{"compound": "Ga₂InB₃As₆", "space_group": "R3", "system": "external pressure of 3 GPa", "method": "rev-vdW-DF2", "theoretical band gap [eV]": 0.00}
{"compound": "MoZrN₂", "space_group": "P6̄m2", "system": "at the lattice parameters of HfZrN₂", "method": "PET-OMAD-S (machine-learned potential)", "remark": "without LO-TO splitting", "highest Γ-point phonon frequency [cm^-1]": 547}